According to LDA, WTiSSe3 [P3m1] (remark: doubtful: it includes the strain energy of another functional's geometry) has a formation energy from the elements of -0.89 eV per atom.